Computed values

We ran DFT-PBEsol on Al$_{3}$Sc (Pm$\bar{3}$m) (L12 structure, in compression along [110], other stresses relaxed) (remark: past the first instability in r2SCAN) and found that its compressive true stress σ$_{true}$ at 30% compressive strain is 206.4 GPa.